Computed values

With r²SCAN, we obtain for the 70° (-1 -4 5 14)/(3 -2 -1 0) asymmetric GB in hcp Zn (remark: a lower structure may exist; may depend on the cell's size) an excess volume per area of 0.14 Å.